DFT results

* Ti₃TaC₄ in Pm-3m, No. 221: the bands' velocities (r²SCAN, with PBEsol's spin-orbit correction) r2SCAN plasma frequency 5.19 eV
* Pd₃Te₂ in Cmcm, No. 63: the bands' velocities (r²SCAN, with PBEsol's spin-orbit correction) r2SCAN plasma frequency 4.49 eV
* LaIrSi₃ in I4mm, No. 107: the bands' velocities (r²SCAN, with PBEsol's spin-orbit correction) r2SCAN plasma frequency 3.88 eV
* Zr₂BSb in P6₃/mmc, No. 194, spin-orbit: if heavy: the bands' velocities (r²SCAN, with PBEsol's spin-orbit correction) r2SCAN plasma frequency 4.33 eV
* Ho₃Cu₆Sn₅ in Immm, No. 71: r2SCAN r2SCAN plasma frequency 3.40 eV, r2SCAN square-wire resistivity ρ (w = 8 nm, T = 300 K) 38.9 micro-ohm cm, phonon contribution to the electrical resistivity at 77 K (Ziman formula) 6.08 micro-ohm cm, r2SCAN Drude scattering time τ at room temperature 14.1 fs, phonon-limited (1/ρ)(dρ/dT) at room temperature from r2SCAN 0.346 % per K, resistivity anisotropy ρ_max/ρ_min (r2SCAN) 2.16
* TmPdZn in P-62m, No. 189: r2SCAN r2SCAN plasma frequency 4.03 eV, r2SCAN square-wire resistivity ρ (w = 8 nm, T = 300 K) 43.5 micro-ohm cm, r2SCAN electron-phonon resistivity at 77 K in the Ziman approximation 11.30 micro-ohm cm, r2SCAN Drude scattering time τ at room temperature 5.7 fs, phonon-limited (1/ρ)(dρ/dT) at room temperature from r2SCAN 0.343 % per K, resistivity anisotropy ρ_max/ρ_min 1.76
* La₃HgO₂ in Immm, No. 71: r2SCAN r2SCAN plasma frequency 3.39 eV, r2SCAN square-wire resistivity ρ (w = 8 nm, T = 300 K) 65.7 micro-ohm cm, r2SCAN electron-phonon resistivity at 77 K in the Ziman approximation 10.76 micro-ohm cm, r2SCAN Drude scattering time τ at room temperature 7.8 fs, phonon-limited (1/ρ)(dρ/dT) at room temperature from r2SCAN 0.354 % per K, resistivity anisotropy ρ_max/ρ_min (r2SCAN) 1.35
* HoPtAs in P63/mmc: r2SCAN r2SCAN plasma frequency 3.11 eV, r2SCAN square-wire resistivity ρ (w = 8 nm, T = 300 K) 51.7 micro-ohm cm, r2SCAN electron-phonon resistivity at 77 K in the Ziman approximation 9.40 micro-ohm cm, r2SCAN Drude scattering time τ at room temperature 11.3 fs, relative temperature coefficient of the electron-phonon resistivity, d(ln ρ)/dT, at room temperature 0.345 % per K, resistivity anisotropy ρ_max/ρ_min (r2SCAN) 1.25
* Tb₃Dy₂Te₆ in C2/m, No. 12: r2SCAN r2SCAN plasma frequency 3.87 eV, r2SCAN square-wire resistivity ρ (w = 8 nm, T = 300 K) 62.8 micro-ohm cm, r2SCAN electron-phonon resistivity at 77 K in the Ziman approximation 8.79 micro-ohm cm, r2SCAN Drude scattering time τ at room temperature 8.0 fs, phonon-limited (1/ρ)(dρ/dT) at room temperature from r2SCAN 0.343 % per K, resistivity anisotropy ρ_max/ρ_min (r2SCAN) 1.39
* Ag₃Al in R3, No. 146: r2SCAN r2SCAN plasma frequency 3.57 eV, r2SCAN square-wire resistivity ρ (w = 8 nm, T = 300 K) 51.4 micro-ohm cm, r2SCAN electron-phonon resistivity at 77 K in the Ziman approximation 2.82 micro-ohm cm, r2SCAN Drude scattering time τ at room temperature 24.2 fs, phonon-limited (1/ρ)(dρ/dT) at room temperature from r2SCAN 0.359 % per K, resistivity anisotropy ρ_max/ρ_min (r2SCAN) 1.01
* SmRh₃C in Pm-3m, No. 221: r2SCAN r2SCAN plasma frequency 2.46 eV, r2SCAN square-wire resistivity ρ (w = 8 nm, T = 300 K) 130.3 micro-ohm cm, phonon contribution to the electrical resistivity at 77 K (Ziman formula) 3.51 micro-ohm cm, r2SCAN Drude scattering time τ at room temperature 36.8 fs, phonon-limited (1/ρ)(dρ/dT) at room temperature from r2SCAN 0.379 % per K, resistivity anisotropy ρ_max/ρ_min (r2SCAN) 1.00
* Rb₂Rh₃Te₆ in C2/m, No. 12: r2SCAN r2SCAN plasma frequency 1.60 eV, r2SCAN square-wire resistivity ρ (w = 8 nm, T = 300 K) 226.1 micro-ohm cm, r2SCAN electron-phonon resistivity at 77 K in the Ziman approximation 63.87 micro-ohm cm, r2SCAN Drude scattering time τ at room temperature 6.5 fs, phonon-limited (1/ρ)(dρ/dT) at room temperature from r2SCAN 0.343 % per K, resistivity anisotropy ρ_max/ρ_min (r2SCAN) 27.00
* Y₄AsTe₃ in Cmmm, No. 65: r2SCAN r2SCAN plasma frequency 3.25 eV, r2SCAN square-wire resistivity ρ (w = 8 nm, T = 300 K) 59.2 micro-ohm cm, r2SCAN electron-phonon resistivity at 77 K in the Ziman approximation 8.25 micro-ohm cm, r2SCAN Drude scattering time τ at room temperature 10.7 fs, phonon-limited (1/ρ)(dρ/dT) at room temperature from r2SCAN 0.349 % per K, resistivity anisotropy ρ_max/ρ_min (r2SCAN) 1.48
* Zr₃GeO in Cmcm, No. 63: r2SCAN r2SCAN plasma frequency 3.01 eV, r2SCAN square-wire resistivity ρ (w = 8 nm, T = 300 K) 47.8 micro-ohm cm, r2SCAN electron-phonon resistivity at 77 K in the Ziman approximation 4.98 micro-ohm cm, r2SCAN Drude scattering time τ at room temperature 13.0 fs, relative temperature coefficient of the electron-phonon resistivity, d(ln ρ)/dT, at room temperature 0.388 % per K, resistivity anisotropy ρ_max/ρ_min (r2SCAN) 3.14
* TmNiGe₂ in Cmcm, No. 63: r2SCAN r2SCAN plasma frequency 4.75 eV, r2SCAN square-wire resistivity ρ (w = 8 nm, T = 300 K) 36.4 micro-ohm cm, r2SCAN electron-phonon resistivity at 77 K in the Ziman approximation 5.05 micro-ohm cm, Drude relaxation time at room temperature 8.0 fs, phonon-limited (1/ρ)(dρ/dT) at room temperature from r2SCAN 0.353 % per K, resistivity anisotropy ρ_max/ρ_min (r2SCAN) 2.14
* Zr₅Sn₃O in P6₃/mcm, No. 193: r2SCAN r2SCAN plasma frequency 2.84 eV, r2SCAN square-wire resistivity ρ (w = 8 nm, T = 300 K) 43.5 micro-ohm cm, r2SCAN electron-phonon resistivity at 77 K in the Ziman approximation 11.31 micro-ohm cm, r2SCAN Drude scattering time τ at room temperature 8.2 fs, relative temperature coefficient of the electron-phonon resistivity, d(ln ρ)/dT, at room temperature 0.366 % per K, resistivity anisotropy ρ_max/ρ_min (r2SCAN) 3.98